Calculated properties

Formula  Symmetry  Functional  Effective mass of electrons along the crystallographic c axis [m₀]  Electron effective mass along a [m₀]  Effective mass of electrons along the crystallographic b axis [m₀]
Bi2MgBa2  Cmc2_1, #36  r2SCAN+rVV10  0.19  0.19  0.26